[HSE06] Zn2Mg2SeTe3 (R3m), -1% uniaxial strain along [11-20] (remark: without LO-TO splitting): highest-frequency Γ mode without LO–TO splitting = 292 cm⁻¹
[MACE-MPA-0 (machine-learned potential)] Ca₄AsSbO (No. 107), -0.8% biaxial strain in the (100) plane (remark: without LO-TO splitting): highest-frequency Γ mode without LO–TO splitting = 372 cm⁻¹
[vdW-DF] B₃PAsSb (No. 44) (remark: without LO-TO splitting): highest-frequency Γ mode without LO–TO splitting = 692 cm⁻¹
[MACE-MPA-0 (machine-learned potential)] Sc₃In₃BN₇ (No. 160) (remark: without LO-TO splitting): highest-frequency Γ mode without LO–TO splitting = 608 cm⁻¹